Computed values

- TiN(001)/monoclinic HfO$_2$(010)/TiN(001) capacitor with excess oxygen (7.5 atoms/nm²), added N atom (bonded to 2 Ti at 1.78 to 1.96 Å and 1 Hf at 2.05 Å; 1.5 Å into the monoclinic HfO2(010) from the electrode's outer plane) at N on O's site (1.5 Å into the monoclinic HfO2(010) from the electrode's outer plane) in a stack: r2SCAN ΔSCF (remark: atoms' shifts narrowly missed their lab check; one small model of the interface; includes a wider rearrangement of the stack) N 1s BE (vs. E$_F$, calibrated to one measured line) 395.41 eV, N 1s core-level shift relative to the mean binding energy inside the defect-free electrode -1.65 eV
- aminated m-HfO$_2$(001) with 3.8 bridging NH$_2$/nm² and 3.8 bridging OH/nm², surface N atom (bonded to H and 2 Hf, and to Cl of the adsorbate; level with the adsorbate-free surface's top heavy atom) beside reacted Cl2 (split into Cl (on Hf) and Cl (on N)), adsorbed at a surface density of 0.95 × 10¹⁴ per cm²: r2SCAN ΔSCF on r2SCAN+rVV10 geometries (remark: its lab check passed, but had no case like this; the surface is metastable, as it has a lower form; other products may be lower) N 1s binding energy (referenced to the vacuum level of the adsorbate-free surface, calibrated to one measured line) 403.15 eV
- a-Al$_2$O$_3$ with OH coverage of 7.2 nm⁻², N atom (bonded to 2 H and C, and to Al of the surface) of intact adsorbed EtNH2, adsorbed at a surface density of 0.90 × 10¹⁴ per cm²: HSE06 ΔSCF on r2SCAN+rVV10 geometries (remark: one small patch, and a learned potential made the glass; the surface is metastable, as it has a lower form) N 1s binding energy (referenced to the vacuum level of the adsorbate-free surface, calibrated to one measured line) 406.07 eV
- β-Si3N4(0001) with 6.0 NH2 and 6.0 NH per nm², surface N atom (bonded to 2 H and 2 Si; donating 2 H bonds to N; 1.4 Å below the adsorbate-free surface's top heavy atom) beside the adsorbed product of the step N-H* + TaCl5 → N-TaCl4* + HCl, coverage 0.67 per nm²: r2SCAN ΔSCF on r2SCAN+rVV10 geometries (remark: its lab check passed, but had no case like this; the product may have lower forms) N 1s binding energy (referenced to the vacuum level of the adsorbate-free surface, calibrated to one measured line) 403.00 eV, N 1s core-level shift with respect to the substrate line 2.58 eV, N 1s XPS shift due to initial-state effects, measured from the substrate's own peak 2.10 eV, final-state contribution to the N 1s core-level shift relative to the substrate peak 0.48 eV
- Si(100)-(2×1):H,NH$_2$ with one of each on every dimer and all NH$_2$ along the same edge of the row, surface N atom (bonded to 2 H and Si, and to Si of the adsorbate; donating an H bond to I, donating an H bond to N; level with the adsorbate-free surface's top heavy atom) beside reacted SiH2I2 (split into H2ISi (on N) and I (with no bond to the surface)), adsorbed at a surface density of 0.85 × 10¹⁴ per cm²: HSE06 ΔSCF on r2SCAN+rVV10 geometries (remark: its lab check passed, but had no case like this; other products may be lower) N 1s binding energy (referenced to the vacuum level of the adsorbate-free surface, calibrated to one measured line) 404.00 eV
- AlN(10-10), with one NH2 on each top Al and one H on each top N, surface N atom (bonded to 3 H and Al; donating an H bond to N, donating an H bond to O; 0.1 Å above the adsorbate-free surface's top heavy atom) beside reacted acetylacetone (enol) (split into C5H7O2 (with no bond to the surface) and H (on N)), coverage 1.08 per nm²: PBEsol ΔSCF on r2SCAN+rVV10 geometries (remark: its lab check passed, but had no case like this; other products may be lower) N 1s binding energy (referenced to the vacuum level of the adsorbate-free surface, calibrated to one measured line) 403.88 eV, N 1s core-level shift with respect to the substrate line 2.93 eV
- clean (110) surface of InAs, N atom (in C6H18HfN3; bonded to 2 C and Hf; one of 3 alike) of the adsorbed product of the step Hf(NMe2)4 → Hf(NMe2)3* + NMe2*, adsorbed at a surface density of 0.64 × 10¹⁴ per cm²: r2SCAN ΔSCF on r2SCAN+rVV10 geometries (remark: its lab check passed, but had no case like this; the product may have lower forms) N 1s binding energy (referenced to the vacuum level of the adsorbate-free surface, calibrated to one measured line) 402.84 eV
- clean c-TaN(100) with a distorted structure, surface N atom (bonded to 4 Ta, and to B of the adsorbate; 0.3 Å above the adsorbate-free surface's top heavy atom) beside intact adsorbed BF3, adsorbed at a surface density of 0.65 × 10¹⁴ per cm²: RPBE ΔSCF on r2SCAN+rVV10 geometries (remark: its lab check passed, but had no case like this; the thin slab distorts; the surface is metastable, as it has a lower form; the slab is probably too thin, so it may be 0.4 eV off) N 1s binding energy (referenced to the Fermi level, calibrated to one measured line) 397.85 eV, N 1s core-level shift with respect to the substrate line -0.60 eV
- clean C54 TiSi$_2$(001) surface, N atom (in C6H18HfN3; bonded to 2 C and Hf, and to Ti of the surface; one of 2 alike) of reacted HfCp(NMe2)3 (split into C6H18HfN3 (on Si and Ti) and C5H5 (on Ti)), adsorbed at a surface density of 0.64 × 10¹⁴ per cm²: RPBE ΔSCF on r2SCAN+rVV10 geometries (remark: its lab check passed, but had no case like this; the thin slab distorts; the surface is metastable, as it has a lower form; other products may be lower) N 1s binding energy (referenced to the Fermi level, calibrated to one measured line) 398.39 eV
- bare Ag(111), N atom (in H3N2; bonded to 2 H and N, and to Ag of the surface) of the adsorbed product of the step N2H4 → NHNH2* + H* (N2H4 dissociates at a bond to H), coverage 0.87 per nm²: PBEsol ΔSCF on r2SCAN+rVV10 geometries (remark: the product may have lower forms) N 1s binding energy (referenced to the Fermi level, calibrated to one measured line) 399.90 eV
- bare Co(0001), N atom (in NH2; bonded to 2 H, and to 2 Co of the surface) of the adsorbed product of the step NH3 → NH2* + H* (NH3 dissociates at a bond to H), coverage 1.19 per nm²: PBEsol ΔSCF on r2SCAN+rVV10 geometries (remark: the product may have lower forms) N 1s binding energy (referenced to the Fermi level, calibrated to one measured line) 397.82 eV
- OH-terminated m-ZrO$_2$(-111) (4.5 bridging OH nm⁻²), N atom (bonded to 2 C) of intact adsorbed 1,2,4-triazole, adsorbed at a surface density of 0.75 × 10¹⁴ per cm²: r2SCAN ΔSCF on r2SCAN+rVV10 geometries (remark: its lab check passed, but had no case like this) N 1s binding energy (referenced to the vacuum level of the adsorbate-free surface, calibrated to one measured line) 404.16 eV